Calculated properties

compound  symmetry  system  method  substitutional energy [eV]
SrCuP  P6$_3$/mmc, hexagonal  phosphorus-site sulfur (S$_{P}$), 1 in 8  r2SCAN  -0.2